Simulation summary

r²SCAN gives praseodymium nickel arsenide (Pr$_2$Ni$_{12}$As$_7$) [P$\bar{6}$] a Pr 5d orbital occupancy per atom of 2.5, an occupied Pr 5d band center relative to the Fermi level of -3.15 eV, a Ni 3d orbital occupancy per atom of 8.9, an occupied Ni 3d band center relative to the Fermi level of -2.02 eV, an As 4s orbital occupancy per atom of 1.6 and an occupied As 4s band center relative to the Fermi level of -12.42 eV.
r2SCAN+rVV10 predicts that C$_6$H$_{10}$HgO$_2$ [P2$_1$/c] has an O 2p orbital occupancy per atom of 4.7 and a normalized first moment of the occupied O 2p projected density of states about the VBM of -3.32 eV.
r²SCAN predicts that HfV(PO$_4$)$_3$ [R3c] has an O 2p orbital occupancy per atom of 5.0 and a normalized first moment of the occupied O 2p projected density of states about the VBM of -2.92 eV.
r²SCAN gives intermetallic La$_3$MgNi$_3$ [Cmcm] a La 5d orbital occupancy per atom of 2.5, an occupied La 5d band center relative to the Fermi level of -1.89 eV, a La 4f orbital occupancy per atom of 0.2, an occupied La 4f band center relative to the Fermi level of -1.50 eV, a Ni 3d orbital occupancy per atom of 8.9 and an occupied Ni 3d band center relative to the Fermi level of -1.80 eV.
r2SCAN+rVV10 gives La$_4$Sb$_2$Te [I$\bar{4}$2d] a La 5d orbital occupancy per atom of 2.3, an occupied La 5d band center relative to the Fermi level of -2.05 eV, a La 4f orbital occupancy per atom of 0.1, an occupied La 4f band center relative to the Fermi level of -1.70 eV, a Sb 5s orbital occupancy per atom of 1.5 and an occupied Sb 5s band center relative to the Fermi level of -9.27 eV.
r2SCAN+U gives rubidium copper gallium fluoride (RbCuGaF$_6$) [C2] a Rb 4p orbital occupancy per atom of 6.0, a normalized first moment of the occupied Rb 4p projected density of states about the VBM of -7.55 eV, a Cu 3d orbital occupancy per atom of 9.1, a normalized first moment of the occupied Cu 3d projected density of states about the VBM of -2.80 eV, a Ga 4s orbital occupancy per atom of 0.4 and a normalized first moment of the occupied Ga 4s projected density of states about the VBM of -6.00 eV.
r2SCAN+rVV10 gives La2Y2CSb2 [I4/mmm] a Sb 5s orbital occupancy per atom of 1.5, an occupied Sb 5s band center relative to the Fermi level of -9.74 eV, a Sb 5p orbital occupancy per atom of 3.8 and an occupied Sb 5p band center relative to the Fermi level of -2.97 eV.
r2SCAN+U predicts that magnesium nickel oxide (MgNi$_2$O$_4$) [I4$_1$/amd] has a Ni 3d orbital occupancy per atom of 8.0, a normalized first moment of the occupied Ni 3d projected density of states about the VBM of -3.79 eV, an O 2p orbital occupancy per atom of 5.1 and a normalized first moment of the occupied O 2p projected density of states about the VBM of -3.70 eV.
r²SCAN gives intermetallic Y$_2$PdZn$_5$ [Cmcm] an Y 4d orbital occupancy per atom of 2.4, an occupied Y 4d band center relative to the Fermi level of -2.09 eV, a Pd 4d orbital occupancy per atom of 9.4, an occupied Pd 4d band center relative to the Fermi level of -3.19 eV, a Zn 3d orbital occupancy per atom of 10 and an occupied Zn 3d band center relative to the Fermi level of -7.43 eV.
r2SCAN+rVV10 gives BaAu3Bi [C2/m] a Bi 6p orbital occupancy per atom of 3.7 and an occupied Bi 6p band center relative to the Fermi level of -2.99 eV.
r²SCAN gives intermetallic Ca$_3$Au$_4$ [R$\bar{3}$] an Au 5d orbital occupancy per atom of 9.8 and an occupied Au 5d band center relative to the Fermi level of -4.72 eV.
r²SCAN predicts that double perovskite LiNd$_2$OsO$_6$ has a Nd 5d orbital occupancy per atom of 1.2, a normalized first moment of the occupied Nd 5d projected density of states about the VBM of -4.09 eV, an Os 5d orbital occupancy per atom of 5.3, a normalized first moment of the occupied Os 5d projected density of states about the VBM of -4.51 eV, an O 2p orbital occupancy per atom of 4.9 and a normalized first moment of the occupied O 2p projected density of states about the VBM of -3.55 eV.
r2SCAN+U+rVV10 gives potassium thallium chromium bromide (K$_2$TlCrBr$_6$) [P2$_1$/c] a K 3p orbital occupancy per atom of 6.0, a normalized first moment of the occupied K 3p projected density of states about the VBM of -12.36 eV, a Tl 6s orbital occupancy per atom of 1.9, a normalized first moment of the occupied Tl 6s projected density of states about the VBM of -3.49 eV, a Tl 6p orbital occupancy per atom of 0.9 and a Cr 3d orbital occupancy per atom of 4.5.
r2SCAN+U gives Fe$_3$V$_2$Sb(PO$_4$)$_6$ [R3] a Sb 5p orbital occupancy per atom of 1.1, a normalized first moment of the occupied Sb 5p projected density of states about the VBM of -9.24 eV, a P 3p orbital occupancy per atom of 1.0, a normalized first moment of the occupied P 3p projected density of states about the VBM of -7.30 eV, an O 2p orbital occupancy per atom of 5.0 and a normalized first moment of the occupied O 2p projected density of states about the VBM of -5.11 eV.
r²SCAN predicts that Pd2RhSb [P4/mmm] has a Sb 5p orbital occupancy per atom of 3.0 and an occupied Sb 5p band center relative to the Fermi level of -5.16 eV.
r2SCAN+rVV10 predicts that Cs$_4$KH$_3$F$_2$ [Immm] has a F 2p orbital occupancy per atom of 5.8 and a normalized first moment of the occupied F 2p projected density of states about the VBM of -3.43 eV.
r2SCAN+U+rVV10 gives Na2Co2(C2O4)3·2H2O [P21/c] a Co 3d orbital occupancy per atom of 7.2, a normalized first moment of the occupied Co 3d projected density of states about the VBM of -2.11 eV, a H 1s orbital occupancy per atom of 0.4, a normalized first moment of the occupied H 1s projected density of states about the VBM of -7.81 eV, a C 2p orbital occupancy per atom of 1.9 and a normalized first moment of the occupied C 2p projected density of states about the VBM of -6.86 eV.
r²SCAN gives palladium sulfide (Pd$_3$S$_2$) [R32] a Pd 4d orbital occupancy per atom of 9.1, an occupied Pd 4d band center relative to the Fermi level of -3.12 eV, a S 3p orbital occupancy per atom of 4.4 and an occupied S 3p band center relative to the Fermi level of -4.89 eV.
r²SCAN gives intermetallic Mg$_2$CoRh$_9$ [P4/mmm] a Co 3d orbital occupancy per atom of 7.6, an occupied Co 3d band center relative to the Fermi level of -2.95 eV, a Rh 4d orbital occupancy per atom of 8.3 and an occupied Rh 4d band center relative to the Fermi level of -2.63 eV.
r²SCAN predicts that intermetallic Ba$_2$Mg$_7$ [R$\bar{3}$m] has a Ba 5p orbital occupancy per atom of 6.0 and an occupied Ba 5p band center relative to the Fermi level of -14.04 eV.
r²SCAN predicts that intermetallic CaAgAu$_2$Al$_2$ [P$\bar{3}$m1] has an Ag 4d orbital occupancy per atom of 9.8, an occupied Ag 4d band center relative to the Fermi level of -5.42 eV, an Au 5d orbital occupancy per atom of 9.6, an occupied Au 5d band center relative to the Fermi level of -5.42 eV, an Al 3p orbital occupancy per atom of 2.6 and an occupied Al 3p band center relative to the Fermi level of -3.41 eV.
r2SCAN+rVV10 gives neptunium gold antimonide (Np$_2$AuSb$_4$) [P$\bar{4}$m2] a Np 6d orbital occupancy per atom of 2.5, a Np 5f orbital occupancy per atom of 4.2, an occupied Np 5f band center relative to the Fermi level of -0.72 eV, an Au 5d orbital occupancy per atom of 9.6, an occupied Au 5d band center relative to the Fermi level of -5.13 eV and a Sb 5s orbital occupancy per atom of 1.6.
r2SCAN+U predicts that Cr$_2$O$_3$F [Imma] has a Cr 3d orbital occupancy per atom of 4.0, an occupied Cr 3d band center relative to the Fermi level of -3.49 eV, an O 2p orbital occupancy per atom of 4.9, an occupied O 2p band center relative to the Fermi level of -4.07 eV, a F 2p orbital occupancy per atom of 5.6 and an occupied F 2p band center relative to the Fermi level of -6.67 eV.
r²SCAN gives intermetallic La$_6$Mg$_5$Bi [Cmmm] a Bi 6p orbital occupancy per atom of 3.7 and an occupied Bi 6p band center relative to the Fermi level of -2.54 eV.